Simulation summary

Crystal	Symmetry	Case	Method	Result
FeNiB2	Amm2, #38	(010) slab, 4.4 Å thin film	MACE-MPA-0 (machine-learned potential)	specific surface energy 2.51 J/m^2
gallium metaphosphate	Cc, #9	-	PBE	crystal density 3.119 g/cm3; mean nearest-neighbour distance 1.557 angstrom; a-axis length 13.22 angstrom; unit cell dimension b 6.484 angstrom; cell parameter along the c axis 9.478 angstrom; conventional unit-cell parameter β 126.5 degrees